Calculated properties

[r2SCAN on r2SCAN+rVV10 geometries] bare Cu(111) surface, surface Cu atom (bonded to 9 Cu, and to C of the adsorbate; 0.1 Å above the adsorbate-free surface's top heavy atom; one of 2 alike) beside intact adsorbed C2F4, coverage 1.14 per nm²: ground-state Bader charge of Cu = 0.10 e, QTAIM charge of Cu in the presence of the core hole, including the hole's charge = 0.58 e